r2SCAN meta-GGA gives MnCu₃Te₄ (manganese copper telluride) (space group P4̄3m, cubic) (remark: doubtful) a mean atomic volume of 24.9 Å³ per atom.

PBEsol+DMFT predicts that the (100) surface plane of CaPdMnGe₂ (calcium palladium manganese germanide) (space group I4̄m2, tetragonal) (8.3 Å film) has a largest long-lived d-shell local moment in the paramagnetic state of 3.625 μB and a largest instantaneous d-electron local moment of 3.741 μB.